DFT results

A suspended (101)-oriented film, 1.12 nm in thickness, of Al2 Cu1 (I4/mcm) (18 atomic planes, both surfaces ending in Al 0.34 Å above the adjacent Cu plane as cut, ordered O overlayer adsorbed on the upper surface at a coverage of 4.3 atoms nm⁻²) was studied in r2SCAN, where its relaxed interlayer spacing d_1,2 (layers numbered from the top) equals 0.274 angstrom, its relaxed interlayer spacing d_2,3 (layers numbered from the top, negative as they have exchanged places) equals -0.137 angstrom and its relaxed interlayer spacing d_3,4 (layers numbered from the top) equals 1.590 angstrom.
a V_O + NH complex near the a-SiO2/a-InGaZnO4 interface (distance from interface 1 into the amorphous InGaZnO4: 2.2 Å) was studied in HISS (remark: one site in one model; a lower structure may be missing; the passivant doesn't stay bonded at the defect; includes a wider rearrangement of the stack; an unsure charge correction; not checked against measurements), where its NH binding energy E_b (vs. free radical, positive = bound, E_F at a-InGaZnO4 midgap) equals 3.44 eV.
Fe diffusion along the coincidence interface of Cu(111) with β-Si3N4(0001) (matched at 9:1 surface cells, rotated by 0°, Si3N4 strained by -0.3% and -0.3%) was studied in r2SCAN (remark: this method missed its lab check; an idealized interface; may depend on the cell's width), where its activation energy in the easiest direction minus the bulk value equals 0.07 eV and its effective boundary activation energy with segregation, Q_gb + E_seg, minus the bulk activation energy (lowest-Q direction) equals -0.46 eV.
Within HSE06-D3(BJ)//r2SCAN+rVV10, the ligand transfer F* + SiCl2(CH3)2 → Cl* + SiFCl(CH3)2, which hands Cl to a top Sc atom (originally bonded to 5 F) on ScF3(100) at its fivefold site (1.62 nm² cell) (remark: not checked against measurements) is found to have an energy of the deepest well located, relative to the separated reactants of -1.53 eV and a ΔE_rxn from the most strongly bound state found to the separated products of 1.20 eV.
An O atom (bonded to 1 In and 2 Ga; 3.15 Å from the defect) at an O vacancy holding one H (charge -1; as H on metal; the missing O was bonded to 1 In and 2 Ga; nearest metals Ga at 1.6 Å, Ga at 1.6 Å, In at 2.3 Å, In at 3.4 Å and Ga at 3.6 Å) in non-crystalline In-Ga oxide of metal composition In:Ga = 1:1 was studied in r2SCAN (remark: not checked against measurements; a learned potential made the glass; metals trap two of the electrons, and in HSE06 such forms are almost never as stable as charge +1; without the cell's charged background, about 0.2 eV higher per unit of positive charge; with the core hole its sign may differ), where its initial-state chemical shift of the O 1s binding energy from its mean in the defect-free film equals -0.13 eV and its initial-state ΔBE(O 1s) vs. the same atom without the defect equals -0.27 eV.
A Mo atom (bonded to 1 F at 2.14 Å and 9 Mo at 2.64 to 3.15 Å; bonded to the added F; in the electrode's outer plane) at interstitial F (1.7 Å into the amorphous SiO2 from the electrode's outer plane) in a stack of amorphous SiO2 layer between (110)-oriented molybdenum electrodes with an additional 1.8 oxygen atoms per square nanometre was studied in LAK ΔSCF on r2SCAN geometries (remark: atoms' shifts narrowly missed their lab check; one small model of the interface; the stack has a lower, rebuilt form), where its Mo 3d5/2 core-electron binding energy (CEBE) from the Fermi level, with one-line calibration to experiment equals 228.11 eV and its Mo 3d core-level shift relative to the mean binding energy inside the defect-free electrode equals -0.01 eV.
Within HISS, Hf on Ga's site next to a vacancy of Ga in β-Ga2O3 (C2/m) (on the Ga site with 4 O neighbours at a mean 1.84 Å and the Ga site with 4 O neighbours at a mean 1.84 Å, net spin 2 μB at charge 0 and 1 μB at charge -1) (remark: it has rearranged away from the named sites; one charge is never the lowest (negative U); such values missed their lab check) is found to have an E(q = 0, R_eq of q = -1) − E(q = 0, R_eq of q = 0) of 1.43 eV, a Huang-Rhys parameter for charge state 0, from the relaxed geometry of charge state -1 of 37, an effective phonon energy at charge 0, 0/-1 configuration coordinate of 34 meV, an E(q = -1, R_eq of q = 0) − E(q = -1, R_eq of q = -1) of 1.45 eV, a Huang-Rhys parameter for charge state -1, from the relaxed geometry of charge state 0 of 35 and an effective phonon energy at charge -1, 0/-1 configuration coordinate of 37 meV.
Within RPBE//r2SCAN+rVV10, the reaction Ti* + 4 F* + 3 SiI4(g) → Ti vacancy + TiFI3(g) + 3 SiFI3(g) at a top Ti atom (originally bonded to 4 O and 2 F) on fluorinated anatase TiO2 (101) slab with 10.3 F atoms per square nanometre (surface area of 1.16 nm² per cell) (remark: r2SCAN+rVV10 missed its lab check on which materials etch) is found to have a ΔE_rxn per atom removed (overall reaction) of 0.72 eV.